Calculated properties

We ran LDA on a (0 0 1) slab of CrB-type nickel monoboride (7.4 Å thick film) and found that its vacuum work function is 5.37 eV. We ran MACE-MPA-0 (machine-learned potential) on the (10-10) surface of TaN [P-62m] (15.1 Å film) and found that its surface formation energy is 2.67 J/m^2. We ran PBEsol on a (11-20) slab of LaYSb2 [R-3m] (9.0 Å thick film) and found that its vacuum work function is 3.53 eV. When W2SnMoS8 [Pmm2] is calculated with PBE+D3(BJ), the theoretical density is 6.231 g/cm^3, the average nearest-neighbor distance ⟨dNN⟩ is 2.428 Å, the avg. distance from Mo to its 6 NNs is 2.405 Å and the avg. distance from Sn to its 6 NNs is 2.551 Å. We ran AM05 on a sulfur-on-arsenic substitution (S(As)) (next to 6 Ir and 3 Sc) in ScIrAs [P-62m] (doped with 11.1% sulfur) and found that its N(E) within ~0.4 eV of EF is 0.428 states/eV per atom. We ran PBEsol on a B-on-Zn substitution in ordered Cd0.5Zn0.5Se [P-4m2, tetragonal] (substitution level 1/8) and found that its lattice parameter a is 4.095 Å, its unit-cell edge length c is 5.932 Å, its average nearest-neighbor distance at the 4-coordinate dopant site is 2.119 Å and its lattice volume change on a per-atom basis is -1.419 %. We ran PBEsol on the (001) surface of EuS [Fm-3m] (5.7 Å film) (remark: doubtful) and found that its N(E) within ~0.2 eV of EF is 0.719 states/eV per atom and its spin polarization around the Fermi energy is 91.37 %. When Ti2FeCo [P4/mmm] is calculated with PBE, the N(E) within ~0.4 eV of EF is 0.715 states/eV per atom, the spin polarization around the Fermi energy is 37.74 % and the largest atomic spin magnetic moment is 0.861 μB. When a neutral arsenic vacancy (V(As)) in β-BaZn2As2 [I4/mmm] (pure-element reservoirs, 25-atom supercell) is calculated with PBEsol, the ΔEf is 1.89 eV. We ran HSE06@PBE on a (0 0 1) slab of hafnium dioxide [Pbca] (5.0 Å thick film) and found that its theoretical Eg is 4.94 eV. Experimentally, bulk HfO2 (phase not stated) has a band gap of 5.55 eV. When an atomically thin sheet of CrMoAs2I2 is calculated with LDA (remark: doubtful: the cells may differ in a second way, such as a distortion that only some of them made, so their differences needn't come from the stated change), the average nearest-neighbor distance ⟨dNN⟩ is 2.532 Å, the thickness between the outermost atoms is 9.242 Å, the lattice parameter a is 3.534 Å, the unit-cell parameter b is 6.305 Å and the avg. distance from Cr to its 8 NNs is 2.793 Å. When a (1 1 0) slab of TiCoBi [F-43m] (10.5 Å thick film) is calculated with r2SCAN, the IP is 4.27 eV. We ran PBEsol on V substituting for Ti (site 2 of 3) in Ti4Nb3Al9 [P4/mmm] (1 in 8) and found that its N(E) within ~0.4 eV of EF is 0.633 states/eV per atom. We ran HSE06@PBE on the (0001) surface of α-Ga2O3 [R-3c] (9.1 Å film) and found that its theoretical Eg is 4.29 eV. In experiments on bulk Ga2O3 (α, corundum, R-3c), the band gap is 5.1 eV. When a (10-10) slab of 3R-copper indium oxide (5.7 Å thick film) is calculated with PBEsol, the vacuum work function is 5.58 eV. When Sn substituting for In (site 2 of 3) in In5AlAs4P2 [Pmm2] (1 in 10) is calculated with vdW-DF-C09 (remark: doubtful: it includes the strain energy of another functional's geometry), the substitution energy E_sub is 0.77 eV.